Calculated properties

## Ca₈Ni (Fm3̄m)
DFT (r2SCAN) results
heat of formation: -0.01 eV/atom

## Y₂BC₂ (I4/mmm), (105) facet
DFT (r2SCAN) results
workfunction: 2.84 eV